Simulation summary

Q: What does rev-vdW-DF2 give for the reaction Rh(acac)(cod)* → Rh(cyclo[CCH2CH2CHCHCH2CH2CH])(acac)* + H* on Rh(211) precovered with 7.9 NH per nm² (1.78 nm² cell, acac: acetylacetonate, cod: 1,5-cyclooctadiene) (remark: the surface itself rearranges; the layer rearranges into a higher form than its reference, and a lower one may exist)?
A: The C-H distance in the transition state (breaking bond) is 1.43 Å, the magnitude of the transition state's imaginary frequency (rigid slab) is 539 cm-1, the net Bader charge on the adsorbate in the transition state is -0.29 e and the zero-point correction to the forward barrier is -0.20 eV.

Q: What does rev-vdW-DF2 give for the reaction of adsorbed cyclo[C(CH2)CCCHCH(O)] with adsorbed O to adsorbed cyclo[C(CH)CCCHCH(O)] and OH on Ir(100)?
A: The C-H distance in the transition state (breaking bond) is 1.43 Å, the H-O distance in the transition state (forming bond) is 1.22 Å, the magnitude of the transition state's imaginary frequency (rigid slab) is 1484 cm-1, the net Bader charge on the adsorbate in the transition state is -1.62 e and the zero-point correction to the forward barrier is -0.13 eV.